At the r²SCAN level, the Sn(Si)–Cᵢ complex in diamond cubic silicon (charge +1, Cs symmetry, local vibrational mode: the 2nd highest of 2) shows a harmonic wavenumber of 794 cm-1, a harmonic wavenumber (64-site cell, one k-point) of 812 cm-1, a harmonic wavenumber (¹³C in place of ¹²C at the defect's C) of 772 cm-1 and a harmonic wavenumber (³⁰Si in place of ²⁸Si at a Si 1.78 Å from the defect's C) of 789 cm-1.